Calculated properties

1. HfTi2Zn2Al2 (P2/m): DFT-r2SCAN cell parameter a 4.160 Å, lattice parameter b 2.897 Å, length of lattice vector c 9.664 Å, volumetric mass density 6.702 g/cm3, average nearest-neighbor distance 2.637 Å
2. KBaBi (F-43m): DFT-PBEsol bulk elastic modulus 19 GPa
3. Ag3Co3Al (R3m), no spin: AM05 calculated VBM–CBM gap 0.00 eV
4. Hf-Mn-Rh-Fe compound HfMnRhFe (F$\bar{4}$3m): OFR2 electronic DOS in a window of about ±0.2 eV centered on the Fermi energy 0.663 states/eV per atom, average Fermi velocity 2.506 10⁵ m/s, spin polarisation near the Fermi level 47.16 %, largest single-site spin moment (m$_{max}$) 3.343 μB
5. La$_{2}$Cr$_{2}$C$_{3}$ (lanthanum chromium carbide) (C2/m): optPBE-vdW electronic DOS in a window of about ±0.2 eV centered on the Fermi energy 0.670 states/eV per atom
6. face-centered cubic Ag: DFT (LDA) electronic DOS in a window of about ±0.2 eV centered on the Fermi energy 0.256 states/eV per atom, average Fermi velocity 14.47 10⁵ m/s
7. Ag$_{4}$SiCO$_{6}$ (Pm): OFR2 E$_{onset}$ (α = 10 μm⁻¹) 2.273 eV, reflectivity at 589 nm 20.41 %, n(589 nm) 2.594, imaginary refractive index (589 nm) 0.345, n(193 nm) 1.912, imaginary refractive index (193 nm) 1.016
8. MoPd4Ag (Pmmm), +1.2% biaxial strain in the (010) plane: DFT-r2SCAN electronic DOS in a window of about ±0.2 eV centered on the Fermi energy 0.550 states/eV per atom, energy difference ΔE with respect to the unstrained lattice 2.876 meV atom⁻¹, average of the two in-plane principal stresses (tension taken as positive) 2.432 GPa
9. Ti-Ni-Al compound TiNi$_{2}$Al$_{5}$ (I4/mmm): SCAN (remark: doubtful: it includes the strain energy of another functional's geometry) enthalpy of formation -0.62 eV atom⁻¹
10. Li-Cu compound Li$_{7}$Cu (C2/m): MS-PBEl (remark: doubtful: it includes the strain energy of another functional's geometry) enthalpy of formation 0.02 eV atom⁻¹
11. AgGaS$_{2}$ (silver gallium sulfide) (P3m1): DFT-HSE06 (remark: doubtful: the cells may differ in a second way, such as a distortion that only some of them made, so their differences needn't come from the stated change) m$_{e}$* 0.34 m0
12. NaGeBiTe$_{3}$ (P3m1), +1% uniaxial strain along [0001]: DFT-PBEsol calculated direct gap E$_{g}$,dir 1.115 eV